HSE06 run on beta-SiC, carbon vacancy neighboring a substitutional phosphorus impurity at the silicon site, 3C polytype, charge +2, spin 1/2, about C3v symmetry, nucleus: C with 4 Si at 1.88 to 1.89 Å, 4.68 Å from the atom with the most spin, mean of 3 alike finished: ¹³C Fermi contact term a = 5.07 MHz, axial component b of the carbon-13 hyperfine tensor (A∥ = a + 2b) = 1.40 MHz, integrated spin magnetization in the atom's Voronoi volume = 0.012 electrons, s-orbital spin population in the atom's PAW sphere = 0.001 electrons, integrated p spin density inside the atomic PAW sphere = 0.007 electrons
r2SCAN on HSE06 geometries run on diamond (C), substitutional sulfur impurity neighboring a substitutional nitrogen impurity, charge 0, spin 1/2, about Cs symmetry, nucleus: C with 4 C at 1.53 to 1.58 Å, 2.95 Å from the atom with the most spin, mean of 2 alike (remark: this charge is never the stable one; in a test radical the isotropic part was over 25% off the all-electron value) finished: ¹³C Fermi contact term a = 51.6 MHz, axial component b of the carbon-13 hyperfine tensor (A∥ = a + 2b) = 0.92 MHz